rVV10 run on Ga8Se5S3 (P3m1) finished: volume per atom = 24 Å³ per atom